Computed values

compound & symmetry & case & functional & remark & result \\
\hline
amorphous 1:2:1 indium-gallium-zinc oxide & - & Ga atom (bonded to 4 O and 1 H; to 5 O without the defect; 1.86 Å from the defect) at interstitial H (charge -1; as H on metal; nearest metals Zn at 1.7 Å, Ga at 1.9 Å, Zn at 2.6 Å, Ga at 2.9 Å and In at 3.0 Å) & LAK on r2SCAN geometries & such values missed their lab check; a learned potential made the glass; usually not the lowest form at this charge; includes a lasting rearrangement of the glass & ⁷¹Ga NMR quadrupolar coupling parameter C_Q 19.7 MHz \\
gas-phase reaction e + GeI$_{2}$ → GeI + I⁺ + 2e & - & - & B2GP-PLYP-D3(BJ)//ωB97X-D3(BJ) & not checked against measurements & minimum energy thermochemically required for the reaction at 0 K 12.98 eV \\
wurtzite GaN & P63mc & As on Ga's site, charge +2 & r2SCAN meta-GGA & such values missed their lab check & average change in nitrogen 1s binding energy from its perfect-crystal value for 4 atoms 1.8 Å from the defect center (initial-state approximation) 1.94 eV \\
Ag single atom + 21.8° 5/7 tilt GB (N-N bonds) in free-standing h-BN monolayer & - & deposited from above, final relaxed position, 96 atoms in the periodic sheet & r2SCAN+rVV10 & the cell has a second, opposite boundary & energy of the highest occupied state referenced to the atom-side vacuum level -4.58 eV; LUMO energy relative to the vacuum level on the atom's side -3.33 eV \\
reaction [Ga(OH)$_{3}$–NH$_{2}$]⁻(aq) + OH⁻(aq) (Ga–N cleavage, cluster model of GaN in base) & - & 3 additional explicit water molecules, 1 M etchant, hydrolysis & ωB97M-V/C-PCM//B3LYP-D4 & this method missed its lab check; continuum solvation is poor at so high a charge; includes the metal's uptake of water; the metal may hold too few waters & Gibbs free energy of the reactant complex relative to the separated reactants at 25 °C 16.0 kJ/mol; G(TS) − ΣG(isolated reactants) for Ga–N bond cleavage at 25 °C 20.2 kJ/mol; ΔG$_{PC}$ relative to isolated reactants (T = 25 °C) 1.8 kJ/mol \\
the reaction Mo(N(CH3)2)4* → Mo(N(CH3)2)3* + N(CH3)2* on Mo(110) precovered with 11.4 O per nm² & - & 1.75 nm² cell & harmonic transition-state theory on rev-vdW-DF2 & this method missed its lab check on clean surfaces' barriers; the layer has a lower arrangement that the search missed; the saddle has no imaginary mode on a rigid slab; the layer rearranges into a higher form than its reference, and a lower one may exist; getting through the layer probably has a higher barrier; may be too fast, as any rise to the separated fragments isn't counted & base-10 logarithm of the reaction probability per incident gas molecule at 300 °C, if not blocked by the layer 0.0 \\
amorphous 1:3:6 indium-gallium-zinc oxide & - & O vacancy holding one H (charge 0; as H on metal; the missing O was bonded to 2 Ga and 2 Zn; nearest metals Zn at 1.8 Å, Zn at 2.2 Å, Ga at 2.7 Å, Ga at 3.1 Å and Ga at 3.4 Å) & HSE06 on r2SCAN geometries & not checked against measurements; a learned potential made the glass; this form is never the stable one in HSE06 & rms EPR linewidth ΔB$_{rms}$ (whole pattern, In, Ga and H hyperfine structure) 91.7 mT; standard deviation of the complete electron paramagnetic resonance line shape from hyperfine coupling to all indium, gallium and hydrogen nuclei but the single largest contributor 3.6 mT; spin delocalization (participation ratio, fraction of the ~150-atom cell) 0.038 \\
silicon dangling bond back-bonded to three silicon atoms near the interface of SiO$_{2}$ with Si(001) & - & 0.7 Å into the Si from interface 2, total charge 0, reaction: Si-H → bare Si + H on a nearby anion & HISS & one path at one site in one model; the same calculation in HSE06 missed its lab check & barrier for the forward reaction 2.63 eV; reverse activation energy 0.11 eV; reaction energy 2.52 eV \\
gas-phase dissociative ionization e⁻ + AlH(iBu) → AlH + iBu⁺ (rearranged) + 2 e⁻ & - & - & CCSD(T)//ωB97X-D3(BJ) & not checked against measurements & minimum energy thermochemically required for the reaction at 0 K 8.35 eV \\
O$_{3}$ on hydroxylated bixbyite In$_{2}$O$_{3}$(111) with 3.4 bridging OH per nm² & - & undissociated, 0.56 molecules/nm² & r2SCAN+rVV10 & - & deformation energy of the surface 0.10 eV; ΔE$_{def}$ of the adsorbate 0.08 eV; interaction energy of the deformed adsorbate and surface -1.02 eV; nonlocal correlation contribution to the adsorption energy (dispersion) -0.21 eV; adsorption ΔZPE 0.04 eV; highest-frequency harmonic mode of the adsorbate 1164 cm^-1 \\
isolated system of one neutral carbon atom and one neutral lead atom & - & CM-frame energies, classical scattering off the repulsive wall of the lowest electronic state found & scalar-relativistic PBE0 & not checked against measurements & MTCS at 100 eV 2.98 Å²; MTCS at 300 eV 1.76 Å²; MTCS at 1000 eV 0.882 Å²; MTCS at 3000 eV 0.409 Å² \\
dissociation of adsorbed CH$_{3}$C(O)CHC(O)CHO into adsorbed CH$_{3}$C(O)CHC(O)CO and H on Cu(111) & - & - & harmonic transition-state theory on RPBE//rev-vdW-DF2 & - & lg(k$_{fwd}$/s⁻¹) at 200 °C 9.0; lg(k$_{fwd}$/s⁻¹) at 300 °C 9.9; lg(k$_{fwd}$/s⁻¹) at 400 °C 10.6; log10 k$_{b}$ (s⁻¹ per site, unit coverages) at 300 °C 9.2 \\
clean (010)-oriented NiSi surface (Pnma convention, b shorter than a and c) & - & Cl atom (in Cl4Si2; bonded to Si, and to Ni of the surface) of reacted Si2Cl6 (split into Cl4Si2 (on Ni and Si) and 2 × Cl (on Si)), surface concentration Γ = 0.89 nm⁻² & r2SCAN on r2SCAN+rVV10 geometries & the thin slab distorts; the surface is metastable, as it has a lower form; other products may be lower & ground-state QTAIM charge of Cl -0.71 e; net Bader charge of the core-ionized chlorine atom, core-hole charge included -0.08 e; adsorbate Bader electron gain in the core-hole state (overstates charge transfer) 0.77 \\
isolated system of one neutral magnesium atom and one neutral sulfur atom & - & lowest electronic state found, unrestricted calculation & scalar-relativistic r2SCAN & - & N$_{α}$ − N$_{β}$ at R = 1.2 Å 0.00; N$_{α}$ − N$_{β}$ at R = 1.3 Å 0.00; N$_{α}$ − N$_{β}$ at R = 1.4 Å 0.00; N$_{α}$ − N$_{β}$ at R = 1.5 Å 0.00; N$_{α}$ − N$_{β}$ at R = 1.6 Å 0.00; N$_{α}$ − N$_{β}$ at R = 1.8 Å 0.00 \\
polar orthorhombic (Pca21) HfO2 with Si on 6.25% of the cation sites, with the dopants filling adjacent cation planes in turn, normal to the polar phase's b axis & - & stress-free, Hf30Si2O64 cell, single domain, axis 1 the long one and 3 along the polarization as counted from fluorite & DFT (PBEsol) & not checked against measurements; uncertain, as one strain is very soft; linear only in small strains & piezoelectric charge coefficient (d33) -3.1 pm/V; piezoelectric charge coefficient (d31) -5.9 pm/V; piezoelectric charge coefficient (d32) -1.0 pm/V; piezoelectric charge coefficient (d15) -8.4 pm/V; piezoelectric charge coefficient (d24) 8.2 pm/V \\
wz-Al$_{0.75}$Sc$_{0.25}$N with Hf and compensating vacancies on 6.25% and 2.08% of the cation lattice sites, respectively & - & (0001) film, ε$_{xx}$ = ε$_{yy}$ = +1%, single SQS cell (Al$_{32}$Sc$_{12}$Hf$_{3}$N$_{48}$) & r2SCAN+rVV10 & - & N effective coordination number 3.7; mean bond length at N sites 1.950 Å \\
rearranged form of amorphous SiO2 with OH & - & recoil ejection of OH from the surface, OH launched as a whole along the outward normal, its O having 1 bond to surface Si and lying 0.31 Å below the outermost atom, 1.45 nm² surface cell, T = 0 K & RPBE on r2SCAN geometries & not checked against measurements; a learned potential made the glass & unrelaxed removal energy of neutral OH (all atoms fixed) 5.69 eV \\
formation of trigonal bipyramidal [Ti(OH)$_{4}$(H$_{2}$O)] (singlet) from distorted octahedral [Ti(OH)$_{4}$(H$_{2}$O)$_{2}$] (singlet) in water & - & balanced with H2O(l) & ωB97M-V/SMD//B3LYP-D4 with no outer waters & not checked against measurements & standard Gibbs free energy change at 25 °C -15.1 kJ/mol \\
gas-phase dissociation HfCl3(SMe)⁻ → HfCl3 + SMe⁻ & - & - & ωB97M-V//ωB97X-D3(BJ) & not checked against measurements & energy change on dissociation at 0 K 3.11 eV \\
monoclinic (P21/c) Hf0.5Zr0.5O2 with Ge on 6.25% of the cation sites & - & clamped to the polar phase's (111) plane at -2% biaxial strain, in its own lowest orientation, one quasi-random Hf15Zr15Ge2O64 cell & r2SCAN+rVV10 & the monoclinic phase is strongly distorted & ⟨Z*⟩ of Ge 4.37 e; ⟨Z*⟩ of Hf 5.17 e; ⟨Z*⟩ of Zr 5.28 e; ⟨Z*⟩ of O -2.59 e \\
COH* → CO* + H* on the Si-terminated Mo$_{5}$Si$_{3}$(110) surface & - & - & rev-vdW-DF2 & this method missed its lab check & forward barrier E$_{a}$,fwd, referenced to the adsorbed reactant 1.04 eV \\
clean Ir(111) surface & - & C atom (in C6H18N3Si; bonded to 3 H and N; C-N 1.45 Å) of reacted SiH(NMe2)3 (split into C6H18N3Si (on Ir) and H (on Ir)), surface concentration Γ = 0.98 nm⁻² & r2SCAN+rVV10 & other products may be lower & smallest bonded C–H distance 1.09 Å; longest C–H bond 1.10 Å; Δz above the uppermost heavy atom of the adsorbate-free surface 3.8 Å \\
Al atom dissolved interstitially in amorphous Y$_{2}$O$_{3}$ & - & mean of per-cell minimum-energy sites & HSE06 on r2SCAN geometries & not checked against measurements; a learned potential made the glass; charge or spin leaves the guest in some cells; a charge between them is left out, as it didn't stay on the guest & (+3/+1) level relative to the valence band maximum 4.12 eV \\
zircon-type ZrSiO$_{4}$ & - & missing Zr atom, charge -3, spin 1/2, about Cs symmetry, nucleus: O with 1 Si at 1.61 Å and 2 Zr at 2.15 to 2.30 Å, 2.73 Å from the atom with the most spin, mean of 2 alike & r2SCAN on HSE06 geometries & this charge is never the stable one; the state is in doubt; in a test radical the isotropic part was over 25% off the all-electron value & isotropic ¹⁷O hyperfine constant A$_{iso}$ -2.32 MHz; ¹⁷O anisotropic HFCC A$_{aniso}$ (A∥ = A$_{iso}$ + 2A_aniso) -5.60 MHz \\
LiIrAl2 & Fm-3m & - & HSE06 hybrid DFT & not checked against measurements & total Fermi surface area, summed over both spins 36.2 Å⁻²; ⟨v$_{F}$⟩ 10.3 ×10⁵ m/s; electronic density of states at the Fermi energy, N(E$_{F}$) 0.320 states/(eV atom) \\
O-vacancy complex with 2 N in place of 2 neighboring O, near the interface between amorphous Al$_{2}$O$_{3}$ and the amorphous InGaZnO$_{4}$ beneath it & - & 0.2 Å from interface 1 on the amorphous InGaZnO$_{4}$ side & HSE06 hybrid DFT & one site in one model; this method missed its lab check & one third of the trace of the 69Ga hyperfine tensor A, atom with the most spin, charge state -1 1262.4 MHz \\
hydroxyl-terminated monoclinic HfO$_{2}$ ($\bar{1}$11) (terminal OH: 2.3 nm⁻², bridging OH: 2.3 nm⁻², H$_{2}$O: 2.3 nm⁻²) & - & surface Hf atom (bonded to 6 O, and to O of the adsorbate; 1.9 Å below the adsorbate-free surface's top heavy atom) beside reacted acetic acid (split into C2H3O2 (on Hf) and H (on O)), surface concentration Γ = 0.76 nm⁻² & r2SCAN on r2SCAN+rVV10 geometries & other products may be lower & ground-state QTAIM charge of Hf 2.67 e; net Bader charge of the core-ionized hafnium atom, core-hole charge included 2.83 e \\
hydroxylated ($\bar{1}$11) surface of monoclinic ZrO$_{2}$, with 4.5 bridging OH groups per nm² & - & reaction O-H* + Ru(EtCp)2 → O-Ru(EtCp)* + EtCpH (Ru(EtCp)2 = bis(ethylcyclopentadienyl)ruthenium) at a full inhibitor layer of butanethiol (bound by BuSH + OH* → C4H9S* + H2O; 3.0 per nm²), less one molecule per cell,, slab cell with a surface area of 1.33 nm² & r2SCAN+rVV10 & not checked against measurements; from a constrained structure, not a true saddle & E$_{TS}$ − E(separated reactants) 1.54 eV; activation barrier relative to the adsorbed state 2.61 eV; change in transition-state energy due to the inhibitor (inhibited − uninhibited, most favorable site on each) 0.76 eV \\
an adlayer of CH2CHCHCH2 on Rh(111) & - & 1.01 nm² cell & rev-vdW-DF2 & at best metastable in rev-vdW-DF2; a forced packing, past saturation & coverage-averaged adsorption energy at 5.0/nm², per adsorbate, negative when stable -0.82 eV \\
OH-terminated a-MoO$_{3}$ (4.1 OH/nm²) as a model for molybdenum native oxide & - & reaction [C2H3O2]* + Ru(tmm)(CO)3 → [C2H3O2]Ru(tmm)(CO)2* + CO (Ru(tmm)(CO)3 = tricarbonyl(trimethylenemethane)ruthenium) at a full inhibitor layer of acetic acid (bound by AcOH + OH* → C2H3O2* + H2O; 4.1 per nm²), supercell area 1.46 nm², p$_{gas}$ = 10 Pa & transition-state theory on r2SCAN+rVV10 & not checked against measurements; a structure isn't fully relaxed; from a constrained structure, not a true saddle; one patch of a glass that a learned potential made; the reference layer relaxed to a lower form; with estimated vibrations & log₁₀ of the net reaction rate per surface site (s⁻¹) at 150 °C, side reactions ignored -15.5; log₁₀ of the net reaction rate per surface site (s⁻¹) at 250 °C, side reactions ignored -12.6; log₁₀ of the net reaction rate per surface site (s⁻¹) at 350 °C, side reactions ignored -10.7 \\
amorphous oxide of In and Ga in the atomic ratio 2:1 & - & Ga atom (bonded to 5 O at 1.90 to 2.04 Å), undefected host, quenched structure no. 2 & r2SCAN with semicore states & such values missed their lab check; a learned potential made the glass & ⁷¹Ga NMR quadrupolar coupling parameter C_Q 21.0 MHz \\
the reaction MoOCl4* + SiI3* → MoOCl3* + SiClI3* on Si-terminated tetragonal MoSi2(112) & - & - & rev-vdW-DF2 & this method puts whole depositions too far uphill; the surface itself rearranges; an adsorbate has partly split & ΔE$_{rxn}$ (species adsorbed separately) -1.01 eV \\